Simulation summary

compound & symmetry & method & result \\
\hline
Mg14CuSn & P-6m2 & r²SCAN & abs. cross section per particle volume (small sphere in water, 400–700 nm) 6.2 μm²/μm³; abs. cross section per particle volume (small sphere in water, 700–1350 nm) 1.6 μm²/μm³ \\
TmFe2B2 & #139 & r²SCAN & per-atom electron population of the occupied Tm(5d) states 2.2; occupied Tm 5d band center relative to the Fermi level -3.58 eV; per-atom electron population of the occupied Fe(3d) states 6.7; occupied Fe 3d band center relative to the Fermi level -2.59 eV; per-atom electron population of the occupied B(2p) states 2.6; occupied B 2p band center relative to the Fermi level -3.26 eV \\
Ag5In & #65 & r²SCAN & abs. cross section per particle volume (small sphere in water, 400–700 nm) 25 μm²/μm³; abs. cross section per particle volume (small sphere in water, 700–1350 nm) 1.0 μm²/μm³ \\
Sr4O3F2 & #12 & r²SCAN & EFG Vzz (F) 0.41 ×10²¹ V/m²; F-site field-gradient asymmetry parameter 0.67 \\
TaVFe & #74 & r²SCAN & shear modulus of elasticity 90.5 GPa; tensile modulus 236 GPa; lateral contraction ratio ν 0.30; volumetric mass density 11.3 g/cm3; B 197 GPa; universal anisotropy index (5G_V/GR + KV/KR − 6) 0.17 \\
SrMgAu2Al & #119 & r²SCAN & avg. Bader vol. (Sr) 19.5 Å3; avg. Bader vol. (Mg) 6.6 Å3; avg. Bader vol. (Au) 36.8 Å3; avg. Bader vol. (Al) 12.6 Å3 \\
CsNa2NbO4 & #121 & r2SCAN shifted to the HSE06 gap & refractive index in the long-wavelength limit 1.74; ion-clamped dielectric constant 3.01; refractive index at a wavelength of 589 nm 1.76; Δn(λ → ∞) 0.013; optical anisotropy Δn (589 nm) 0.013; reciprocal dispersive power 40 \\
BaAu2Ge2 & #129 & r²SCAN & DOS(EF) 0.41 per eV per atom \\
C24H24MnN6O4 & #2 & r2SCAN+rVV10 & bulk/shear modulus ratio 2.67; P-wave velocity VP 4.30 km s⁻¹; shear sound velocity 2.15 km s⁻¹; vm 2.41 km s⁻¹; θ_Debye 347 K; κ_min 1.1 W m-1 K-1 \\
Rh2SnSb & P21/m & r²SCAN & enthalpy of formation -0.55 eV/atom \\
La3Au2Sn2 & #12 & r²SCAN & interband ε2 at 3 eV 11; interband ε2 at 5 eV 9.1 \\
Y3MnAu5 & R-3 & r²SCAN & bulk modulus B0 99 GPa \\
C8H16O5Sn & C2/c & r2SCAN with spin–orbit coupling & spin splitting of the valence band 0.00 meV; valence-band spin-splitting coefficient α 0.00 eV Å; CB spin splitting 0.00 meV; SOC-induced spin-splitting parameter α (conduction band) 0.00 eV Å \\
Nb3VRu4 & #123 & r²SCAN & minimum vanadium–ruthenium bond distance d_min 2.56 Å; minimum niobium–ruthenium bond distance d_min 2.66 Å \\
Y2Ir4CuSi3 & #115 & r²SCAN & intraband plasma frequency 3.42 eV; r.m.s. Fermi speed 3.76 ×10⁵ m/s; ρλ 17.6 ×10⁻¹⁶ Ω m²; ħω_p,min 2.27 eV; ħω_p (max) 3.87 eV; product of bulk resistivity and mean free path (ρ0λ) along the optimal axis 14.0 ×10⁻¹⁶ Ω m² \\
Cs2PbCl6 & #225 & r2SCAN with spin–orbit coupling & spin splitting of the valence band 0.00 meV; valence-band spin-splitting coefficient α 0.00 eV Å; CB spin splitting 0.00 meV; SOC-induced spin-splitting parameter α (conduction band) 0.00 eV Å \\